First-principles data

Fe2Ni3 (space group I4/mmm) was studied in PET-OMat-S (machine-learned potential), where its c11 equals 168.1 GPa, its c12 equals 233.9 GPa, its c13 equals 138.8 GPa, its c33 equals 286.1 GPa and its c44 equals 95.61 GPa.